First-principles data

Task: estimate the ωB97X-D3(BJ) result for the gas-phase reaction of IrCl3 with H2 giving the oxidative-addition product IrH2Cl3 (remark: a species has a lower, rearranged form).
Answer: ΔS of reaction at 1 bar and 298 K -116.7 J/(mol K) and ΣZPE(products) − ΣZPE(reactants) 17.3 kJ/mol

Task: estimate the ωB97X-D3(BJ) result for the gas-phase reaction Ru(chd)(CO)2 + SiH(OSiH3)3 → RuH(Si(OSiH3)3)(chd)(CO)2 (second reactant: a molecular model of a hydride; surface modeled: silica; chd: 1,3-cyclohexadiene) (remark: the bond is only partly broken in the product).
Answer: ΔS of reaction at 1 bar and 298 K -199.9 J/(mol K) and ΣZPE(products) − ΣZPE(reactants) 3.6 kJ/mol

Task: estimate the ωB97X-D3(BJ) result for vapor-phase CH3OH addition to RuO4 producing RuO3(CH3O)(OH) (remark: a species has a lower, rearranged form).
Answer: ΔS of reaction at 1 bar and 298 K -146.9 J/(mol K) and ΣZPE(products) − ΣZPE(reactants) 6.3 kJ/mol

Q: What does ωB97X-D3(BJ) give for gas-phase ligand exchange between Pt(CH3)2(CO)2 and Zn(C2H5)2 to form Pt(C2H5)(CH3)(CO)2 and Zn(C2H5)(CH3)?
A: The ΔS of reaction at 1 bar and 298 K is -0.3 J/(mol K) and the ΣZPE(products) − ΣZPE(reactants) is -0.2 kJ/mol.

Task: estimate the ωB97X-D3(BJ) result for the gas-phase silylation Nb(CH3O)5 + Si2H6 → Nb(CH3O)4(SiH3) + SiH3OCH3.
Answer: ΔS of reaction at 1 bar and 298 K 21.9 J/(mol K) and ΣZPE(products) − ΣZPE(reactants) 2.8 kJ/mol

Task: estimate the ωB97X-D3(BJ) result for SiF4 + HCl → SiClF3 + HF (gas-phase protonolysis).
Answer: ΔS of reaction at 1 bar and 298 K 10.5 J/(mol K) and ΣZPE(products) − ΣZPE(reactants) 3.1 kJ/mol

Q: What does ωB97X-D3(BJ) give for the gas-phase oxidative addition Ru(C2H5)Cp(CO) + HCl → RuH(C2H5)CpCl(CO) (remark: a species has a lower, rearranged form)?
A: The ΔS of reaction at 1 bar and 298 K is -146.3 J/(mol K) and the ΣZPE(products) − ΣZPE(reactants) is 14.4 kJ/mol.

Task: estimate the ωB97X-D3(BJ) result for the gas-phase protolysis MoH2Cp2 + HCOOH → MoH2(HCOO)Cp + CpH (remark: a ground state's spin is unsure).
Answer: ΔS of reaction at 1 bar and 298 K 49.4 J/(mol K) and ΣZPE(products) − ΣZPE(reactants) -12.9 kJ/mol